DFT results

Task: estimate the r2SCAN+D3(BJ) result for Hf2PtSe4Te2 (space group Cm, monoclinic).
Answer: formation energy per atom -1.0 eV per atom

Task: estimate the mBEEF result for Ca2SiTe3Se (space group Amm2, orthorhombic).
Answer: formation energy per atom -0.9 eV per atom

Task: estimate the LDA result for MgAc2O4 (space group I4/mmm, tetragonal) (remark: doubtful: it includes the strain energy of another functional's geometry).
Answer: formation energy per atom -3.5 eV per atom

Task: estimate the vdW-DF-C09 result for Ta3Nb2W5 (space group P2/m, monoclinic) (remark: doubtful: it includes the strain energy of another functional's geometry).
Answer: formation energy per atom -0.1 eV per atom

Task: estimate the HSE06 result for Cs2Cd2SnTe4 (space group C2/m).
Answer: formation energy per atom -0.8 eV per atom

Task: estimate the PET-OMAD-S (machine-learned potential) result for MgHfPt2As2 (space group I-42d, tetragonal).
Answer: formation energy per atom -0.8 eV per atom

Q: What does PET-OMat-S (machine-learned potential) give for Mg2Cd2Hg4Te3Se5 (space group I4mm)?
A: The formation energy per atom is -0.3 eV per atom.

Task: estimate the PBEsol result for A-type holmium(III) oxide (remark: not the ground state).
Answer: formation energy per atom -3.4 eV per atom
In the lab, Ho2O3 (Ia-3) shows a formation enthalpy of -450 kcal/mol.